Computed values

Within PBEsol on r²SCAN geometries, Sb substituting for W in amorphous W$_{64}$B$_{20}$N$_{16}$ (averaged over sites) (remark: not checked against measurements; a learned potential made the glass; other atoms move most in some hops; some hops don't start from their lowest state; only 2 sites gave a value; sites were chosen for an easy hop of the host's atom) is found to have a migration energy for exchange with a neighbouring W vacancy of 0.07 eV.